Computed values

GGA-PBEsol run on SnZrSrBaO6 in P4/nmm finished: E_f = -2.9 eV per atom
GGA-PBEsol run on PtCo3Mn2 in Cmmm finished: DOS within ~0.2 eV of EF = 1.425 states/eV per atom, near-EF spin polarization = -0.51 %, highest spin moment of any atom = 2.826 μ_B
PET-MAD-S 1.6 (machine-learned potential) run on ordered PbCl0.4Br1.6 in P4/n, on the lattice of Ba5Cl2Br8 (remark: without LO-TO splitting) finished: highest Γ-point phonon frequency = 151 cm^-1
HSE06@PBE run on ordered Mg0.5Zn0.5O in Pmma, +2% biaxial strain in the (100) plane, other dimensions held finished: theoretical bandgap energy = 3.1 eV [observed: Mg0.5Zn0.5O (alloy): band gap 4.5 eV (film)]
MACE-MPA-0 (machine-learned potential) run on Ni2FeMo in Pmmm finished: E_f = 0.0 eV per atom
rigid-ion Morse (force field) run on SnZn2GeO6 in R3 finished: lowest Γ-point phonon frequency excluding acoustic modes (imaginary reported as negative) = 139.2 cm^-1
SevenNet-0 (machine-learned potential) run on Mn2Y2O7 in Fd-3m, -1% biaxial strain in the (110) plane finished: E(ε) − E(0) = 2.426 meV atom⁻¹, mean in-plane stress (negative in compression) = -3.404 GPa
GGA-PBE run on GaInCu2Se4 in I-4, -0.75% biaxial strain in the (110) plane finished: E(ε) − E(0) = 0.978 meV atom⁻¹, mean in-plane stress (negative in compression) = -0.789 GPa
GGA-PBEsol run on Ba2ZrSnO6 in P4/mmm, -1.2% biaxial strain in the (110) plane finished: cell volume per atom = 14 Å3/atom
GGA-PBEsol run on RhRu9 in P-6m2, -2.4% biaxial strain in the (0001) plane finished: DOS within ~0.2 eV of EF = 0.784 states/eV per atom, E(ε) − E(0) = 37.81 meV atom⁻¹, mean in-plane stress (negative in compression) = -20.07 GPa
GGA-PBEsol run on SnZnAc2 in Fm-3m, +1% biaxial strain in the (001) plane, other dimensions held finished: lowest Γ-point phonon frequency excluding acoustic modes (imaginary reported as negative) = 80.55 cm^-1
r2SCAN+rVV10 run on Ti2LuNaO6 in Amm2, at 7.5 GPa (remark: doubtful: the k-points may have missed a band edge, or a crossing of bands) finished: electron band mass = 1.41 m_e